First-principles data

Formula  Case  Method  Shortest distance from the molecule's C to the surface's W [Å]  Height of the precursor's Hf above the undisturbed layer's top heavy atom [Å]  Net Bader charge of the adsorbed molecule [e]
clean W(110) surface  dichlorobis(cyclopentadienyl)hafnium adsorbed on a full inhibitor layer of acetylacetone (enol) (bound by Hacac → C5H7O2* + ½ H2; 2.7 per nm²), less one molecule per cell,, cell footprint 1.48 nm²  r²SCAN+rVV10  2.17  1.0  -1.18